Computed values

DFT (r2SCAN) run on tetragonal ordered TiMnCoSn0.5Ge0.5 in P-4m2, #115 finished: enthalpy of mixing ΔH_mix from the F-43m end members TiMnCoGe and TiMnCoSn = 19.87 meV atom⁻¹
r²SCAN+D3(BJ)+SOC run on tetragonal V5Sb4 (110) surface in I4/m, #87, 6.9 Å film (remark: doubtful: it includes the strain energy of another functional's geometry) finished: surface energy = 0.82 J/m^2
hybrid DFT (HSE06) run on Y2CF2 in P-3m1, (11-20) surface, 5.4 Å film finished: electron affinity χ = 2.08 eV
DFT-PBEsol run on tetragonal NiCs2H4 (100) surface in I4/mmm, #139, 6.1 Å film finished: ionization potential (IP) = 2.94 eV
DFT (LDA) run on TlSe-type In0.5Ga0.5Se (100) surface, 8.1 Å film finished: surface energy = 0.23 J/m^2
hybrid DFT (HSE06) run on tetragonal AuPt3Sr2Si4 in P-4m2, #115, mercury substituting for gold, 1 in 4 finished: density of states N(E) averaged over approximately E_F ± 0.4 eV = 0.329 states/eV per atom
DFT (r2SCAN) run on monoclinic Ni3Pt5Si8 in Pm, #6, neutral silicon vacancy (site 6 of 8), 32-atom cell, from the pure elements finished: formation energy E_f = 0.77 eV
HSEsol run on trigonal MnTiTe4 in P-3m1, #164, tin substituting for titanium, 1 in 4 (remark: doubtful) finished: M_tot per cell = 13.49 μB
r²SCAN+D3(BJ) run on Ba3GeO5 in P-43m, Na substituting for Ba, 1 in 12 finished: calculated largest E_g near the Fermi energy = 3.268 eV, calculated energy separation between the highest filled and lowest empty states = 0.000 eV
TM run on tetragonal Sn2In (001) surface in I4/mmm, #139, 7.4 Å film finished: surface energy = 0.60 J/m^2
r²SCAN+rVV10 run on MnNi3S4 in P-43m, Cr substituting for Mn, 1 in 4 finished: density of states N(E) averaged over approximately E_F ± 0.4 eV = 0.664 states/eV per atom
LAK run on rhombohedral Ni3CuIrTa in R3m, #160 finished: density of states N(E) averaged over approximately E_F ± 0.4 eV = 0.869 states/eV per atom
DFT (r2SCAN) run on monoclinic Cs2H4AsPO8 in C2, #5 finished: atomic volume = 15.3 Å3/atom
DFT (r2SCAN) run on tetragonal Ga2MgGeN4 in I-42m, #121, sulfur substituting for nitrogen, 25% S (remark: doubtful: the cells may differ in a second way, such as a distortion that only some of them made, so their differences needn't come from the stated change) finished: average distance from the dopant site to its 4 nearest neighbors = 2.400 Å
DFT (LDA) run on cubic AlFeRuTi (110) surface in F-43m, #216, 6.3 Å film finished: magnetic moment per atom = 0.26 μB/atom
PBEsol+DMFT run on cubic RuScK2O6 in Fm-3m, #225, neutral scandium-on-potassium antisite, 40-atom cell finished: long-time d-shell moment in the paramagnet (maximum over sites) = 1.215 μB, highest instantaneous on-site magnetic moment of the d electrons = 1.987 μB
DFT (r2SCAN) run on Ti4GeC2Bi in P-6m2 finished: a = 3.188 Å, unit cell dimension c = 13.30 Å
MS0 run on tetragonal MnHf4 in I4/m, #87, neutral carbon at an interstitial site, 25-atom cell, Hf-rich (remark: doubtful: it includes the strain energy of another functional's geometry) finished: formation energy E_f = -1.25 eV
r²SCAN+D4 run on orthorhombic La4AsPTe2 in Pmm2, #25 (remark: doubtful: it includes the strain energy of another functional's geometry) finished: enthalpy of mixing ΔH_mix from the Pmmn end members La2AsTe and La2PTe = 1.747 meV atom⁻¹
mTASK run on WPt2 in Immm, (010) surface, 3.9 Å film finished: density of states N(E) averaged over approximately E_F ± 0.2 eV = 1.018 states/eV per atom
PET-MAD-S 1.6 (machine-learned potential) run on trigonal ZnCuIrY3Mg3 in P3, #143, neutral magnesium vacancy, 27-atom cell, from the pure elements finished: formation energy E_f = 1.48 eV
HISS run on tetragonal Sn2ZnTm in P4/nmm, #129 finished: magnetic moment per atom = 0.27 μB/atom
DFT-PBEsol run on Fe2Ru2V3, (0001) thin film, about 12 Å thick (on the ordered crystal's own axes), with Ni for the outermost Fe finished: mean NN distance = 2.352 Å, geometric thickness (center to center of the outermost atoms) = 10.22 Å, first-neighbor distance from a substitutional site to the film's host atoms = 2.249 Å
hybrid DFT (HSE06) run on monoclinic Ga6PdRu5 in C2/m, #12, lead substituting for gallium (next to 6 Ga, 1 Pd and 7 Ru), 1 in 12 finished: density of states N(E) averaged over approximately E_F ± 0.4 eV = 0.274 states/eV per atom
hybrid DFT (HSE06) run on cubic Bi3Ba (311) surface in Pm-3m, #221, 7.6 Å film (remark: doubtful: it includes the strain energy of another functional's geometry) finished: surface energy = 0.32 J/m^2
DFT (r2SCAN) run on CsBiN in C2/m, (010) surface, 8.1 Å film (remark: doubtful: the cell, or its vacuum, may be too small for this result) finished: surface energy = 0.18 J/m^2
DFT (r2SCAN) run on monocalcium silicate-walstromite, scandium substituting for calcium (site 1 of 3), 1 in 6 finished: a = 6.586 Å, unit-cell parameter b = 6.660 Å, unit cell dimension c = 9.154 Å, average distance from the dopant site to its 6 nearest neighbors = 2.276 Å, ΔV/V (per-atom volumes) = -1.917 %
v2-sregTM run on FeHf4, (100) thin film, about 12 Å thick finished: magnetic moment per atom = 0.03 μB/atom
DFT (r2SCAN) run on tetragonal Al2GaHf in I4/mmm, #139, neutral hafnium-on-aluminum antisite, 36-atom cell, from the pure elements finished: formation energy E_f = 1.22 eV
DFT (r2SCAN) run on cubic Cu6LuO8 in Fm-3m, #225, silver substituting for copper, 8.33% Ag finished: density of states N(E) averaged over approximately E_F ± 0.4 eV = 0.428 states/eV per atom
EAM (force field) run on hexagonal AgCu7 in P-6m2, #187 finished: G_H = 40.44 GPa, modulus of elasticity (Hill average) = 110.4 GPa, highest Gamma-point phonon wavenumber of the calculated cell = 249.1 1/cm, enthalpy of mixing ΔH_mix with respect to pure P63/mmc silver and P63/mmc copper = 52.10 meV atom⁻¹, ν_H = 0.365, speed of sound (longitudinal, polycrystalline) = 4.569 km/s
SevenNet-l3i5 (machine-learned potential) run on tetragonal ordered AcLa2O4I0.5Br0.5 in I4/mmm, #139 finished: atomic volume = 21.6 Å3/atom